DFT results

DFT (LDA) run on Cd₃Zn₃S₅Te (P3m1, no. 156), copper-on-zinc substitution (site 1 of 3), substitution level 1/9 (remark: doubtful) finished: substitutional energy = 1.48 eV
SevenNet-l3i5 (machine-learned potential) run on Ge3Si (C2/m), In substituting for Si, under +1% of biaxial strain in the (11-20) plane, 1 in 8 finished: substitutional energy = 0.60 eV
DFT (PBE) run on ordered Ge₁.₅Si₁.₅N₄ (Cc, no. 9), sulfur-on-nitrogen substitution (site 4 of 8), substitution level 1/16 (remark: doubtful) finished: substitutional energy = 3.97 eV
PET-OMat-S+D3(BJ) (machine-learned potential) run on SnPtS2Se2 (P3m1), Bi substituting for Se (site 1 of 4), 1 in 12 finished: substitutional energy = 0.76 eV
DFT (r2SCAN) run on CSi₃ (P3m1, no. 156), aluminum-on-carbon substitution (site 1 of 2), substitution level 1/8 finished: substitutional energy = 1.65 eV
PBE+D3(BJ) run on TaMoS4 (Pmmn), As substituting for S (next to 1 Mo and 2 Ta), 1 in 16 finished: substitutional energy = 2.36 eV
DFT (PBE) run on TiTaC₂ (R3̄m, no. 166), zirconium-on-tantalum substitution, substitution level 1/8 (remark: doubtful: it includes the strain energy of another functional's geometry) finished: substitutional energy = -0.43 eV
r2SCAN+rVV10 run on PdSeS (P2₁/c, no. 14), arsenic-on-sulfur substitution, substitution level 1/8 finished: substitutional energy = 0.15 eV
DFT (r2SCAN) run on ordered Ga₀.₅Al₀.₅As₀.₅Sb₀.₅ (R3m, no. 160), selenium-on-arsenic substitution, 1 in every 7, with +2% equibiaxial strain parallel to (0001) in the ordered crystal's frame (remark: doubtful: it includes the strain energy of another functional's geometry) finished: substitutional energy = 0.51 eV
MACE-MPA-0 (machine-learned potential) run on δ′-NbN (P6₃/mmc, no. 194), oxygen-on-nitrogen substitution, substitution level 1/18 finished: substitutional energy = -0.43 eV
PET-OMat-S (machine-learned potential) run on B2 AlRu, copper-on-ruthenium substitution, substitution level 1/16 finished: substitutional energy = 0.04 eV
LAK run on D022 VAl₃, germanium-on-aluminum substitution (site 2 of 2), substitution level 1/27 (remark: doubtful: it includes the strain energy of another functional's geometry) finished: substitutional energy = 0.75 eV